First-principles data

compound  system  method  remark  integrated s spin density within the atom's PAW sphere [electrons]  α minus β p-electron population in the atom's PAW sphere [electrons]  spin-up minus spin-down d occupation in the atom's PAW sphere [electrons]
amorphous InGaZnO4 of low density (5.53 g/cm³)  In atom (neighbours O at 2.06, 2.15, 2.20, 2.22, 2.23 and 2.23 Å; nearest metal Zn at 3.07 Å; 5.24 Å from the defect) at an O vacancy holding one H (charge 0; as H on metal; the missing O was bonded to 2 In and 1 Zn; nearest metals Zn at 1.9 Å, In at 2.2 Å, In at 2.2 Å, In at 3.2 Å and Zn at 3.2 Å)  LAK on r²SCAN geometries  a learned potential made the glass; it may ionize in a larger cell; this form is never the stable one in HSE06  0.001  0.000  0.001